DFT results

At the MACE-MPA-0 (machine-learned potential) level, Mg3Zn3S2Se2Te2 (C2) shows a polycrystalline shear wave velocity of 2.215 km s⁻¹ and a Debye temperature Θ_D from the average sound velocity of 248.4 K.
According to DFT-HSE06, Li2Tl2STe3 (C2) (biaxial ε_∥ = -1%, (001) plane) has a maximum distance from Tl to its first-shell neighbors of 2.850 Å and an ε_⊥ (normal to the (001) plane) of 1.052 %.
At the r2SCAN+D3(BJ)-ATM+SOC level, SrGaAlS4 (P4/nbm) shows a formation energy of -1.59 eV atom⁻¹.
According to r2SCAN+SOC, calcium iron arsenide (P-3m1) (remark: not the ground state) has a calculated band-gap energy of 0.00 eV.
At the MS1 level, BaZnBO3F (P-6) shows a formation energy of -2.65 eV atom⁻¹.
According to DFT-r2SCAN, MgSe2 (C2/m) has an atomic volume of 24.8 A^3/atom.
According to DFT-HSE06, NiB (Pnma) (remark: without LO-TO splitting) has a highest phonon wavenumber at q = 0 (without LO–TO splitting) of 803 cm-1.
At the DFT-HSE06 level, Pb6CdSe7 (I4/mmm) shows an atomic volume of 28.7 A^3/atom.
According to DFT-HSE06, BeZn5S6 (P3m1) has a formation energy of -0.95 eV atom⁻¹.
At the PET-MAD-S 1.6 (machine-learned potential) level, Cs6Te2SeS (P3) shows a K_0 of 13 GPa.
According to AM05, BaCu2Sb2 (P4/nmm) has a formation energy of -0.49 eV atom⁻¹.
According to SCAN+rVV10, HfZrO (P3m1) has a D(E) averaged from about 0.2 eV below to about 0.2 eV above E_F of 0.239 states/eV per atom and an average electron speed at the Fermi level of 6.486 10⁵ m/s.